Calculated properties

The Cu(Ti) defect in anatase TiO2 (charge +1, spin 2, about Cs symmetry, nucleus: O with 2 Ti at 1.91 to 1.93 Å and 1 Cu at 1.94 Å, 1.94 Å from the atom with the most spin) was studied in PBEsol on HSE06 geometries (remark: a lower, rearranged state exists), where its isotropic ¹⁷O hyperfine coupling a equals -13.6 MHz, its axial ¹⁷O hyperfine coupling b (A∥ = a + 2b) equals -4.45 MHz, its quadrupole coupling eQVzz/h of ¹⁷O equals -3.66 MHz and its net spin on the atom (in its Voronoi cell) equals 0.130 electrons. The Au(i) defect in α-quartz SiO2 (space group P3_221, no. 154) (charge +2, spin 1/2, about C2 symmetry, nucleus: O with 2 Si at 1.62 to 1.66 Å, 2.58 Å from the atom with the most spin, mean of 2 alike) was studied in hybrid DFT (HSE06), where its isotropic ¹⁷O hyperfine coupling a equals -22.3 MHz, its axial ¹⁷O hyperfine coupling b (A∥ = a + 2b) equals -5.73 MHz, its quadrupole coupling eQVzz/h of ¹⁷O equals -5.10 MHz, its field-gradient asymmetry η equals 0.75, its net spin on the atom (in its Voronoi cell) equals 0.033 electrons and its net s spin on the atom (in its PAW sphere) equals 0.003 electrons. Within r2SCAN on HSE06 geometries, the Cl(O) defect in baddeleyite (ZrO2) (charge +2, spin 1/2, on the O site with 3 Zr at a mean 2.09 Å, about C1 symmetry, nucleus: O with 3 Zr at 2.06 to 2.15 Å, 2.66 Å from the atom with the most spin) (remark: this charge is never the stable one; in a test radical the isotropic part was over 25% off the all-electron value) is found to have an isotropic ¹⁷O hyperfine coupling a of -6.92 MHz and an axial ¹⁷O hyperfine coupling b (A∥ = a + 2b) of -7.51 MHz. Interstitial Fe in α-Al2O3 (space group R-3c) (charge +3, spin 1/2, about Ci symmetry, nucleus: O with 1 Fe at 1.88 Å and 4 Al at 1.91 to 2.15 Å, 1.88 Å from the atom with the most spin, mean of 2 alike) was studied in r2SCAN on HSE06 geometries (remark: in a test radical the isotropic part was over 25% off the all-electron value), where its isotropic ¹⁷O hyperfine coupling a equals -0.39 MHz and its axial ¹⁷O hyperfine coupling b (A∥ = a + 2b) equals -3.92 MHz.